{"formula": "H-passivated Ge(100)-(2×1), one H per dimer atom, with 6.3 O per nm² adsorbed", "case": "1.28 nm² cell", "xc": "rev-vdW-DF2//r²SCAN+rVV10", "remark": "a rebuilt layer, which a real surface needn't reach; r2SCAN+rVV10 missed its lab check on level shifts", "vacuum level offset between the modified and unmodified surfaces (modified minus unmodified), referenced to the bulk-like region of the slab [eV]": 0.67}
{"formula": "free-standing monolayer 1H-MoS₂ with three empty S columns encircling one ring and one adsorbed Sr atom", "xc": "rev-vdW-DF2 on r²SCAN+rVV10 geometries", "remark": "the same calculation in r2SCAN+rVV10 missed its lab check", "relative energy of the permeation transition state (reference: isolated atom) [eV]": 0.11, "energy of the penetration transition state referenced to the adatom on the pristine sheet [eV]": 1.42}
{"formula": "hydroxylated hexagonal La₂O₃(0001) (10.0 OH/nm²)", "case": "C atom (in C4H10AlO; bonded to 3 H and C; one of 2 alike) of the adsorbed product of the step O-H* + AlMe2(OiPr) → O-AlMe(OiPr)* + CH4, coverage 0.83 per nm²", "xc": "r²SCAN+rVV10", "remark": "one of several forms of this termination; the surface is metastable, as it has a lower form; the product may have lower forms", "d(C–H) [angstrom]": 1.09, "d(C–C) [angstrom]": 1.52, "vertical distance above the highest heavy atom of the adsorbate-free surface [angstrom]": 3.0}
{"formula": "ligand redistribution GeCl₄(g) + Ga(CH₃)₃(g) → GeCl₃CH₃(g) + Ga(CH₃)₂Cl(g)", "xc": "transition-state theory with Eckart tunneling on ωB97M-V//ωB97X-D3(BJ)", "remark": "not checked against measurements", "log10 k at 100 °C (high-pressure limit, k in cm³ molecule⁻¹ s⁻¹)": -26.2, "log10 k at 200 °C (high-pressure limit, k in cm³ molecule⁻¹ s⁻¹)": -23.8, "log10 k at 300 °C (high-pressure limit, k in cm³ molecule⁻¹ s⁻¹)": -22.3, "log10 k at 400 °C (high-pressure limit, k in cm³ molecule⁻¹ s⁻¹)": -21.1}
{"formula": "cobalt adatom on rhodium (110)", "xc": "transition-state theory on PBEsol", "remark": "the same calculation in r2SCAN+rVV10 missed its lab check on barriers", "site-to-site jump frequency per path along the easiest direction at 25 °C [s⁻¹]": 20000, "site-to-site jump frequency per path along the easiest direction at 100 °C [s⁻¹]": 810000, "site-to-site jump frequency per path along the easiest direction at 250 °C [s⁻¹]": 5.6e+07, "site-to-site jump frequency per path along the easiest direction at 400 °C [s⁻¹]": 5.9e+08}
{"formula": "Mo₂C (dimolybdenum carbide)", "sg": "Pbcn", "case": "chromium diffusion via vacancies, on Mo's site, paired with a vacancy of Mo, axes a < c < b", "xc": "PBEsol on r²SCAN geometries", "remark": "the same calculation in r2SCAN missed its lab check", "activation energy of diffusion at a fixed vacancy concentration [eV]": 2.66}
{"formula": "reaction Ru(acac)2(CO)2* + H* → Ru(acac)(CO)2* + Hacac* on Al-terminated RuAl(100)", "case": "Hacac: acetylacetone (enol), acac: acetylacetonate", "xc": "harmonic transition-state theory on optB88-vdW//rev-vdW-DF2", "remark": "the same calculation in rev-vdW-DF2 missed its lab check on barriers; the barrier may be too low, as DFT didn't follow the whole path; the barrier may be far too high, as the path may not begin at the reactant's lowest pose; only an estimate, as no saddle converged", "log10 of the site-normalized forward rate constant in s⁻¹ at unit coverages, 200 °C": -5.7, "log10 of the site-normalized forward rate constant in s⁻¹ at unit coverages, 300 °C": -2.2, "log10 of the site-normalized forward rate constant in s⁻¹ at unit coverages, 400 °C": 0.3}
{"formula": "TaN (tantalum nitride)", "sg": "Fm3̄m", "case": "isolated 1.09 nm thick (110) slab, 7 atomic layers", "xc": "r²SCAN", "remark": "magnetic here, unlike the bulk, perhaps spuriously", "DOS at EF [states/(eV atom)]": 0.354}
{"formula": "bixbyite scandium oxide", "case": "gadolinium substitutional on scandium (Gd_Sc), on the 24d site with 6 O neighbours at a mean 2.12 Å", "xc": "DD-RSH-CAM", "remark": "this charge state isn't settled", "Gd–O nearest-neighbour bond length for charge +2 [angstrom]": 2.13, "displacement of Gd from the lattice site in charge state +2 [angstrom]": 0.05}
{"formula": "In interstitial near the amorphous HfO₂/amorphous In₃GaZn₂O₈ interface", "case": "5.3 Å into the amorphous HfO2 from interface 1, bonded to 6 O at charge +3, bonded to 1 Hf + 4 O at charge +1", "xc": "HISS", "remark": "one site in one model; includes a wider rearrangement of the stack; the defect moves or rebonds away from this site; not converged with the cell's size; its depth differs with its charge; the same calculation in HSE06 missed its lab check", "effective correlation energy U for defect charge q = +2 [eV]": -0.62}
{"formula": "the reaction Pt(CH2CHCH)* → Pt* + CH2CHCH* on Pt(111)", "xc": "harmonic transition-state theory on rev-vdW-DF2", "remark": "this method missed its lab check on barriers", "log₁₀ of the forward rate constant kf (s⁻¹) at 200 °C": 5.9, "log₁₀ of the forward rate constant kf (s⁻¹) at 300 °C": 7.1, "log₁₀ of the forward rate constant kf (s⁻¹) at 400 °C": 7.9, "log10 kb (s⁻¹ per site, unit coverages) at 300 °C": 9.2}
{"formula": "hydroxylated Al₂O₃(0001) of the α phase, with 15.3 bridging OH groups per nm²", "case": "reaction O-H* + SnMe(NMe2)3 → O-SnMe(NMe2)2* + HNMe2 (first ligand exchange), 1.37 nm² cell", "xc": "rev-vdW-DF2//r²SCAN+rVV10", "remark": "not checked against measurements; other bonds change too", "reaction energy from separated reactants to separated products [eV]": -1.26}
{"formula": "amorphous In-Ga oxide (In:Ga = 1:5)", "case": "O atom (bonded to 2 In and 1 Ga; 2.53 Å from the defect) at interstitial H (charge -1; as a hydroxyl; nearest metals Ga at 2.3 Å, Ga at 2.7 Å, Ga at 2.7 Å, Ga at 2.7 Å and In at 2.8 Å)", "xc": "r²SCAN", "remark": "such values missed their lab check; a learned potential made the glass; metals trap two of the electrons, and in HSE06 such forms are almost never as stable as charge +1; includes a lasting rearrangement of the glass", "¹⁷O quadrupole coupling constant (C_Q) [MHz]": 4.47, "quadrupole asymmetry parameter η": 0.49}
{"formula": "tantalum adatom on tungsten (100)", "xc": "transition-state theory on r²SCAN+rVV10", "remark": "this method missed its lab check on barriers; the slab's magnetism may be an artefact; the prefactor is assumed, and may be tenfold off", "atomic exchange rate per path, adatom with surface atom, at 25 °C [s⁻¹]": 1.2e-25, "atomic exchange rate per path, adatom with surface atom, at 100 °C [s⁻¹]": 4e-18, "atomic exchange rate per path, adatom with surface atom, at 250 °C [s⁻¹]": 1.4e-09, "atomic exchange rate per path, adatom with surface atom, at 400 °C [s⁻¹]": 8e-05}
{"formula": "near-interface Si_Al in an a-Al₂O₃/a-SiO₂ stack", "case": "1.7 Å into the amorphous Al2O3 from interface 2, at a site bonded to 4 O", "xc": "HISS", "remark": "one site in one model; includes a wider rearrangement of the stack; not converged with the cell's size; an unsure charge correction; the same calculation in HSE06 missed its lab check", "defect level (+1/-1) above EV of a-Al₂O₃ [eV]": 5.22}
{"formula": "GaAlAs2 (P-4m2) with C on 1.56% of the As sites (3.4×10²⁰ cm⁻³)", "case": "ordered alloy, periodic array of neutral dopants, at the undoped r2SCAN lattice, no spin-orbit coupling", "xc": "TASK on r²SCAN geometries", "remark": "the same calculation in HSE06 missed its lab check", "calculated Δ(EC − EV) on doping for the host-like band edges [eV]": -0.023}